Simulation summary

thermal Mo ALD on Mo(110) using MoH2(EtCp)2 followed by CH3CH2OH, doses: 10 Pa for 2 s then 100 Pa for 10 s, with 5 s purges
functional: a mean-field microkinetic model on rev-vdW-DF2 (worse than guessing on published processes)
remark: this model missed its lab check; the precursor already loosens a ligand as it lands; the model has no sink for the precursor's carbon, so any that stays limits growth; no growth of Mo, with solid C favoured; that may be false, as this functional puts deposition too far uphill
net growth per cycle (GPC) of Mo at 300 °C: 0.00 atoms/nm²
net growth per cycle (GPC) of Mo at 400 °C: 0.00 atoms/nm²